{"formula": "AlClO", "case": "isolated sheet", "xc": "HSE06", "ionization potential [eV]": 8.89}
{"formula": "Ge2Sc2Se5", "case": "isolated sheet, in-plane εxx = εyy = +2%", "xc": "PBE", "ionization potential [eV]": 5.91}
{"formula": "SSe3W2", "case": "isolated sheet, in-plane uniaxial ε = +1%, ⊥ shortest lattice translation", "xc": "r2SCAN", "remark": "doubtful", "ionization potential [eV]": 5.32}
{"formula": "BiSb5Te9", "case": "isolated sheet, in-plane uniaxial ε = +1%, ⊥ shortest lattice translation", "xc": "revPBE", "ionization potential [eV]": 5.01}
{"formula": "GaTe", "case": "isolated sheet", "xc": "r2SCAN", "ionization potential [eV]": 5.17}
{"formula": "AlSe", "case": "sheet, +1.5% uniaxial strain along a shortest lattice vector, other dimensions held", "xc": "HSE06@PBE", "ionization potential [eV]": 5.49}
{"formula": "CuF2", "case": "sheet, -1.2% biaxial strain in its plane", "xc": "rSCAN", "ionization potential [eV]": 7.97}
{"formula": "Se2Zr", "case": "isolated sheet, +2.4% uniaxial strain along the shortest lattice vector, other dimensions fixed", "xc": "PBE", "ionization potential [eV]": 5.67}
{"formula": "MoSe2", "case": "sheet, +1% uniaxial strain in its plane, at right angles to a shortest lattice vector", "xc": "HSE06", "ionization potential [eV]": 5.72}
{"formula": "InSe", "case": "isolated sheet, in-plane εxx = εyy = +3%", "xc": "r2SCAN", "ionization potential [eV]": 5.68}
{"formula": "BrClIn2", "case": "isolated sheet", "xc": "PBEsol", "remark": "doubtful", "ionization potential [eV]": 4.88}
{"formula": "Bi3SbTe6", "case": "isolated sheet", "xc": "HSE06+D3(BJ)", "ionization potential [eV]": 5.52}
{"formula": "BiIn2SbTe6", "case": "isolated sheet", "xc": "HSEsol", "remark": "doubtful", "ionization potential [eV]": 5.57}
{"formula": "CdO4Sn3", "case": "isolated sheet, in-plane uniaxial ε = -1%, ⊥ shortest lattice translation", "xc": "PBEsol", "remark": "doubtful", "ionization potential [eV]": 4.50}
{"formula": "O3PbTi", "case": "isolated sheet", "xc": "HSE06", "ionization potential [eV]": 5.50}
{"formula": "SnO2", "case": "sheet, +2% uniaxial strain in its plane, at right angles to a shortest lattice vector, other dimensions held", "xc": "PBE", "ionization potential [eV]": 8.25}